Calculated properties

Calculations on rhombohedral HfSe$_6$Ti$_2$ [No. 148] with optB88-vdW+SOC yield a computed bandgap of 0.0 eV.
Calculations on TiCoSi [P-62m] with DFT (r2SCAN) yield a N(E) within ~0.2 eV of E$_F$ of 0.647 states/eV per atom.
With MVS, we obtain for ZrNbGeS6 [P3m1] a computed bandgap of 0.0 eV.
With DFT (LDA), we obtain for MgCd3S2TeSe [Cm] a computed bandgap of 0.8 eV.
With hybrid DFT (HSE06), we obtain for Rb2NaHgF6 [Fm-3m] (on the lattice of Rb2NaZnF6) a lowest zone-centre optic mode frequency (negative when imaginary) of -588.9 cm^-1.
With DFT (PBEsol), we obtain for monoclinic FO$_3$SSb [No. 11] (remark: without LO-TO splitting) a highest Γ-point phonon frequency of 955 cm^-1.
Calculations on tetragonal AsGa$_2$In$_2$Sb$_3$ [No. 99] with HISS yield a cell volume per atom of 25 Å³/atom.
Calculations on triclinic AuI$_7$PbSn [No. 1] with DFT (LDA) yield a computed minimum direct band gap of 0.771 eV.
Calculations on triclinic GaHSe [No. 1] with GW (G0W0 from HSE06) yield a computed bandgap of 3.2 eV.
Calculations on hexagonal Al$_3$Ir$_2$Mg$_3$Rh [No. 189] with DFT (r2SCAN) yield a cell volume per atom of 15 Å³/atom.
With DFT (PBEsol), we obtain for orthorhombic AsB$_4$P$_2$Sb [No. 25] a ΔE$_f$ of 0.0 eV per atom.
Calculations on monoclinic Ge$_2$Nb$_2$O$_7$ [No. 12] with DFT (r2SCAN) yield a mass density of 5.248 g/cm^3, a c-axis lattice parameter of 5.277 Å, a cell angle beta (conventional cell) of 91.50 ° and a mean bond length between the Ge site and its 4 nearest neighbours of 2.103 Å.
Calculations on orthorhombic Mg$_2$OS [No. 65] with DFT (r2SCAN) yield a total (electronic + ionic) dielectric constant of 6.
Calculations on tetragonal AlBCu$_2$Se$_4$ [No. 82] with PET-MAD-S 1.6 (machine-learned potential) yield a G$_H$ of 36.71 GPa, a Young's modulus (Voigt–Reuss–Hill average) of 94.62 GPa, a single-crystal elastic constant C11 of 105.8 GPa, a single-crystal elastic constant C12 of 58.39 GPa, a single-crystal elastic constant C13 of 59.57 GPa and a single-crystal elastic constant C33 of 105.7 GPa.
With r2SCAN+SOC, we obtain for tetragonal As$_2$NSr$_4$ [No. 139] a ΔE$_f$ of -1.1 eV per atom.
With hybrid DFT (HSE06), we obtain for hexagonal CuW [No. 194] a N(E) within ~0.2 eV of E$_F$ of 0.717 states/eV per atom and a Fermi velocity averaged over the Fermi surface of 3.392 10⁵ m/s.
With hybrid DFT (HSE06), we obtain for orthorhombic AlMgZr$_2$ [No. 65] (on the lattice of Zr2ZnAl) a N(E) within ~0.2 eV of E$_F$ of 0.568 states/eV per atom.
Calculations on trigonal HfS$_6$Ti$_2$ [No. 162] (on the lattice of HfNb2S6) with HSE06+D3(BJ) yield a computed minimum direct band gap of 1.470 eV.
With DFT (r2SCAN), we obtain for trigonal BaLa$_2$Se$_3$ [No. 164] a cell volume per atom of 31 Å³/atom.
Calculations on Nb5Cr [Cmmm] with PET-OMat-S (machine-learned potential) yield a G$_H$ of 23.68 GPa, a Young's modulus (Voigt–Reuss–Hill average) of 68.05 GPa, a Poisson's ratio from the Hill-averaged bulk and shear moduli of 0.437, a longitudinal wave velocity of the polycrystalline aggregate of 5.041 km s⁻¹, a polycrystalline transverse sound velocity of 1.690 km s⁻¹ and a θ$_D$ from elastic constants of 221.6 K.
Calculations on K2Li2PtO4 [C2/m] (+1% uniaxial strain along [001]) with MACE-MPA-0 (machine-learned potential) yield a lowest zone-centre optic mode frequency (negative when imaginary) of 69.35 cm^-1.
Calculations on trigonal Cu$_2$KNaSe$_2$ [No. 164] with DFT (LDA) yield a θ$_D$ from elastic constants of 288.0 K.
Calculations on hexagonal B$_4$Nb [No. 194] with HISS+SOC yield a N(E) within ~0.2 eV of E$_F$ of 0.182 states/eV per atom.
Calculations on tetragonal In$_3$LaSc$_2$ [No. 123] with hybrid DFT (HSE06) (remark: doubtful: it includes the strain energy of another functional's geometry) yield a ΔE$_f$ of -0.5 eV per atom.